Computed values

[RPBE on r²SCAN geometries] Si(100)-(2×1), with one Cl on each dimer atom, one impact of a neutral 50 eV Ar atom, incident at 55° from the normal, on a line that passes 0.91 Å from Cl 1.9 Å above the top and 1.65 Å from Si 1.2 Å below the top, slab at 0 K (remark: not checked against measurements; a longer run might end differently; one trajectory, not a mean): net impact-induced energy change after slab relaxation, counting departed species at rest and taking the unimpacted slab plus free projectile as zero = 3.88 eV